{"formula": "CuBiOTe", "sg": "P4/nmm", "case": "neutral missing tellurium atom, 32-atom cell", "xc": "GGA-PBE", "average nearest-neighbor outward relaxation at the defect site [Å]": -0.319, "maximum host-atom displacement [Å]": 0.321}